First-principles data

With HSE06 hybrid DFT, we obtain for a neutral Sc-site vacancy (site 3 of 5) in YSc<sub>5</sub>AlN<sub>7</sub> in Cm, #8 (42-atom cell) (remark: doubtful: the moment doesn't fit the electron count, so bands are partly filled on this k-mesh) a calculated maximum gap around the Fermi energy of 0.709 eV, a calculated energy separation between the highest filled and lowest empty states of 0.000 eV, a total magnetic moment per cell of 2.25 Bohr magnetons and a maximum atom-resolved spin moment of 0.693 Bohr magnetons.